Crystal, Functional, Remark, Result
one Cl atom on a free-standing graphene sheet with a double-vacancy defect, r²SCAN+rVV10, bonds of the sheet break open, zero-point correction to the barrier to pass through the sheet from where it lands 0.02 eV
free-standing h-BN monolayer with one B vacancy and one Si atom on its surface, r²SCAN+rVV10, "only between two bound sites, not for getting free; leaving the opening costs more", zero-point correction to the barrier to pass through the sheet from where it lands -0.01 eV
"1H-MoS2 monolayer (free-standing) with one upper-face S replaced by O, plus one Cl atom", r²SCAN+rVV10, bonds of the sheet break open; new bonds form within the sheet; the atom probably desorbs more easily than it passes, zero-point correction to the barrier to pass through the sheet from where it lands (from above) 0.03 eV